Simulation summary

| formula | symmetry | method | shear modulus [GPa] | E-modulus [GPa] |
|---|---|---|---|---|
| Ni4Ge3Si | P21/m | r2SCAN | 75 | 195 |